Simulation summary

According to DFT-LDA, the (100) surface of Y2Cu2O5 in C2/m (5.7 Å film) has a density of states within about 0.2 eV of the Fermi level of 0.319 states/eV per atom.
At the r2SCAN meta-GGA level, ScZr$_{3}$O in No. 221 shows a Poisson's ratio (Hill average) of 0.276, a longitudinal speed of sound in a polycrystal of 5.885 km/s, a transverse speed of sound in a polycrystal of 3.275 km/s and an elastic Debye temperature of 407.8 K.
At the optB88-vdW level, the neutral V$_\text{Ba}$ defect in BaPdTe in No. 194 (vs. pure elements, 24 atoms/cell) (remark: doubtful: it includes the strain energy of another functional's geometry) shows a formation energy of 3.78 eV.
According to r2SCAN meta-GGA, the neutral V$_\text{Cl}$ defect (next to 1 Mg and 2 Mn) in MgMn$_{2}$Cl$_{6}$ in No. 12 (36-atom supercell) (remark: not the ground state) has a calculated widest gap near the Fermi level of 2.680 eV and a calculated gap between filled and empty levels of 0.090 eV.
At the DFT-LDA level, a 2D form of ZnS$_{2}$C$_{2}$O$_{6}$F$_{6}$ in No. 148 (number of layers: 2) shows a mean electron effective mass of 1.50 m_e.
At the SG4 level, a (100)-oriented SrNi$_{2}$Si surface in No. 59 (film thickness 4.0 Å) (remark: doubtful: it includes the strain energy of another functional's geometry) shows a surface energy of 1.43 J/m2.
At the MS1 level, Sr$_{3}$SiO in No. 74 shows a mean electron effective mass of 0.17 m_e.
According to r2SCAN meta-GGA, Ni$_{3}$Pt in No. 194 has a bulk modulus of 203 GPa.
At the DD-r2SCANH level, the neutral Vac$_\text{V}$ defect in Mg$_{3}$VO$_{4}$ in No. 221 (32-atom supercell) (remark: doubtful: the run may have ended in a false, metastable or unconverged electronic or spin state) shows a calculated widest gap near the Fermi level of 2.220 eV, a calculated gap between filled and empty levels of 0.000 eV and a largest spin moment on one atom of 2.632 μB.
At the DFT (PBEsol) level, Ag substituting for In in InNbO4 in P2/c (1 in 4) shows a net spin moment of the cell of 1.982 μB and a largest spin moment on one atom of 0.718 μB.
According to DFT (PBEsol), a (001)-oriented TaW$_{2}$Mo$_{8}$ surface in No. 12 (film thickness 11.9 Å) has a work function of 4.05 eV.
According to r2SCAN+D3(BJ), the neutral Bi$_\text{i}$ defect in BiSb$_{5}$Se$_{6}$Te$_{3}$ in No. 1 (vs. pure elements, 30 atoms/cell) (remark: doubtful) has a formation energy of 1.97 eV.
According to r2SCAN meta-GGA, Ca$_{2}$Cu in No. 62 has a volume of 30.6 Å³/atom.
At the r2SCAN+D4 level, the neutral In$_\text{Se}$ defect (site 3 of 4) in ordered In$_{0.25}$Ga$_{0.75}$Te$_{0.5}$Se$_{0.5}$ in No. 156 (vs. pure elements, 48 atoms/cell) shows a formation energy of 2.76 eV.
At the WC level, Pb substituting for Na (site 1 of 2) in Na2NiGaF7 in Imma (1 in 8) (remark: not the ground state) shows a net spin moment of the cell of 7 μB and a largest spin moment on one atom of 1.519 μB.
According to GFN1-xTB (tight binding), AlGe27C4 in Cm has a density of states within about 0.4 eV of the Fermi level of 0.134 states/eV per atom.
At the DFT-LDA level, Sn$_{5}$PbSe$_{8}$ in No. 12 (remark: doubtful: it includes the strain energy of another functional's geometry) shows an energy of mixing from Sn3Se4 and Pb3Se4 in the R-3m structure of -2.551 meV/atom.
According to DFT-LDA, the Nb$_\text{Rh}$ defect in CsCl-type RhIn (1 out of 16) has a density of states within about 0.4 eV of the Fermi level of 0.525 states/eV per atom.
At the DFT (PBEsol) level, Mo$_{2}$CrRuN$_{4}$ in No. 164 (remark: without LO-TO splitting) shows a highest zone-center phonon frequency of 612 cm-1.
According to HSE06 hybrid DFT, ordered Rb$_{0.5}$K$_{0.5}$AuS in No. 38 has a formation energy of -0.83 eV/atom.
According to DFT (PBEsol), a (010)-oriented Sc$_{6}$Au$_{5}$Ag surface in No. 65 (film thickness 21.5 Å) has a density of states within about 0.2 eV of the Fermi level of 0.855 states/eV per atom.
According to HSE06 hybrid DFT, a neutral Ba vacancy in BaMg2As2O8 in R-3 (52-atom cell) has a calculated widest gap near the Fermi level of 4.997 eV, a calculated gap between filled and empty levels of 0.000 eV, a net spin moment of the cell of 2 μB and a largest spin moment on one atom of 0.238 μB.
At the rMS-RPBEl level, the Bi$_\text{Sn}$ defect (site 5 of 5) in Sn$_{5}$Ge$_{3}$Si$_{4}$ in No. 6 (1 out of 10) shows a density of states within about 0.4 eV of the Fermi level of 0.186 states/eV per atom.
According to r2SCAN meta-GGA, a (010)-oriented Ca$_{2}$AlBiO$_{6}$ surface in No. 14 (film thickness 5.6 Å) has an ionization energy of 5.34 eV.